formula & symmetry & system & theory & remark & highest optical phonon frequency at Γ [cm^-1] \\
\hline
Cu2 In2 Se5 Zn1 & Cm, no. 8 & - & MACE-MPA-0+D3(BJ) (machine-learned potential) & without LO-TO splitting & 231 \\
AgSn4 & Ccce & - & r2SCAN & without LO-TO splitting & 136 \\
Cd4 Se5 Te1 Zn2 & P3m1, no. 156 & at 0.5 GPa & PET-OMat-S (machine-learned potential) & without LO-TO splitting & 210 \\
Al1 Pt2 Si1 Zn4 & P-6m2, no. 187 & - & SevenNet-l3i5 (machine-learned potential) & without LO-TO splitting & 330 \\
BaScCuSe3 & Cmcm & - & PBEsol & without LO-TO splitting & 249 \\
As4 Mg1 Pb2 Zn1 & I-4, no. 82 & +2.4% uniaxial strain along [100], other dimensions held & r2SCAN & without LO-TO splitting & 288 \\
Bi4Se2S & R-3m & - & r2SCAN+D3(BJ) & without LO-TO splitting & 217 \\
In2AlNAs2 & Cm & - & r2SCAN & without LO-TO splitting & 677 \\
Cu1 Sn2 & Fm-3m, no. 225 & - & PBEsol & without LO-TO splitting & 133 \\
Ba2Ag5LaSe5S & Cm & - & r2SCAN & without LO-TO splitting & 226 \\
Ba2 Ir1 O4 & I4/mmm, no. 139 & -1.5% uniaxial strain along [110] & MACE-MPA-0 (machine-learned potential) & without LO-TO splitting & 504 \\
Ga3AlP2Sb2 & R3m & -2.4% uniaxial strain along [11-20] & PBEsol & without LO-TO splitting & 428 \\
Be4Si3CN8 & C2 & -3.6% uniaxial strain along [001], other dimensions held & PBEsol & without LO-TO splitting & 1072 \\
Ge2Sn4SiC & Amm2 & +1.6% uniaxial strain along [100], other dimensions held & PBEsol & without LO-TO splitting & 489 \\
Al4 Ge1 O10 Sn1 & Amm2, no. 38 & - & rigid-ion Morse (force field) & without LO-TO splitting & 951 \\
MnCoSi4 & P4/mmm & - & MACE-MPA-0 (machine-learned potential) & without LO-TO splitting & 415 \\